Calculated properties

Calculations on H diffusion along the Σ7 (21-30)[0001] symmetric tilt grain boundary in hcp Ru with RPBE (remark: the same calculation in r2SCAN missed its lab check) yield a diffusion activation energy along [0001], including any defect formation of 0.13 eV, a diffusion activation energy along [4-510], including any defect formation of 0.89 eV, a minimum activation energy over directions, referenced to bulk diffusion of -0.36 eV and a Q_gb − Q_v + E_seg (minimum over directions, E_seg < 0 for segregation) of -0.63 eV. Calculations on an oxygen vacancy with H added, close to the interface between Al2O3 and 4H-SiC(0001) (0.8 Å into the amorphous Al2O3 from interface 1, the Si face, (0001), of 4H-SiC against Al2O3) with r²SCAN (remark: one site in one model; this method missed its lab check) yield a Si-H bond distance, charge state +1 of 1.528 Å, a harmonic-approximation Si-H stretch wavenumber ν̃ at q = +1 of 1950 cm⁻¹, an anharmonic ν̃(Si–H) stretch, charge state +1 of 1880 cm⁻¹, a harmonic ν(Si-D) at q = +1 of 1403 cm⁻¹ and an anharmonic Si-D stretching frequency, charge state +1 of 1366 cm⁻¹. Calculations on a complex of zinc incorporated on the aluminum sublattice and beryllium incorporated on the aluminum sublattice in wurtzite aluminum nitride (P63mc, #186) (charge +1, spin 3/2, about Cs symmetry, nucleus: N with 3 Al at 1.90 to 1.93 Å and 1 Zn at 2.11 Å, 5.29 Å from the atom with the most spin) with HSE (remark: a lower, rearranged state exists; a state with opposed spins is lower; the ground state is unsure) yield a nitrogen-14 hyperfine interaction tensor eigenvalue closest to zero of -3.70 MHz, a ¹⁴N HFC principal value A_ii (second largest in magnitude) of -4.24 MHz, a principal ¹⁴N hyperfine coupling constant of largest magnitude of 22.3 MHz and a part of the ¹⁴N hyperfine constant a_iso due to core-electron spin polarization of -8.98 MHz. With r²SCAN, we obtain for an O atom (bonded to 2 Ga and 1 Zn; 3.37 Å from the defect) at interstitial H (charge -1; as a hydroxyl; nearest metals Zn at 2.5 Å, Ga at 2.5 Å, Zn at 2.5 Å, Ga at 2.7 Å and Zn at 3.0 Å) in amorphous oxide with a metal composition of In:Ga:Zn = 1:3:6 (remark: such values missed their lab check; a learned potential made the glass; metals trap two of the electrons, and in HSE06 such forms are almost never as stable as charge +1; includes a lasting rearrangement of the glass) a C_Q(¹⁷O) of 5.60 MHz and an asymmetry parameter of the nuclear quadrupole interaction of 0.10. Calculations on cation-codoped polar orthorhombic Hf0.5Zr0.5O2 containing Ge (3.12% of cation sites) and Ti (3.12% of cation sites) (stress-free, one quasi-random Hf15Zr15GeTiO64 cell, uniform polarization reversal with the polar and spacer layers swapping roles) with GGA-PBEsol (remark: the same calculation in r2SCAN+rVV10 missed its lab check; another path to the same state is lower; real films switch at far lower fields) yield an E_c (intrinsic, max. path slope, forward) of 11.9 MV/cm and an intrinsic coercive field for backward switching, from the steepest slope of the energy path of 12.2 MV/cm. Calculations on the gas-phase dissociative electron attachment e⁻ + GeCpCl3 → GeCpCl2⁻ + Cl with PBE0-D3(BJ)//ωB97X-D3(BJ) (remark: not checked against measurements) yield a thermodynamic threshold energy at 0 K of 0.50 eV. With r²SCAN, we obtain for vacancy-mediated migration of germanium in tungsten (W) (Pm-3n, #223) (on W's site, paired with a vacancy of W) (remark: not checked against measurements) a 3D migration barrier of 2.99 eV, an E_saddle,max (solute hops) − E_min (solute–vacancy pair) of 1.49 eV and an E_b(solute–vacancy), with E_b > 0 for attraction of 0.47 eV. With rev-vdW-DF2, we obtain for Si2H6 adsorbed on Si-terminated NbSi2(10-12) precovered with 3.9 N(CH3)2 per nm² (1.53 nm² cell) (remark: this method missed its lab check on clean surfaces; the layer rearranges into a higher form than its reference, and a lower one may exist; an adsorbed state may be short-lived) an adsorption energy, with more negative values meaning stronger binding of -0.33 eV.